Computed values

1. orthorhombic VC in Immm, orthorhombic: DFT (PBE) density of states N(E) averaged over approximately EF ± 0.4 eV 0.569 states/eV per atom, Drude ħω_p (rms average over x, y and z) 6.069 eV, orientationally averaged ρλ figure of merit 6.442 10⁻¹⁶ Ω m²
2. monoclinic WMoSTe3 in Cm, monoclinic: PBE+D3(BJ) theoretical Eg 0.59 eV
3. CoAl, (110) slab, approximately 8 Å thick, with Pt on the outermost Al sites: DFT (PBEsol) mean NN distance 2.454 Å, vertical distance between the top and bottom atoms 6.228 Å, nearest-neighbour distance from a substitution site to the rest of the slab 2.452 Å
4. monoclinic Mg2Si2As3P in C2, monoclinic: DFT (PBEsol) electron band mass 0.34 m0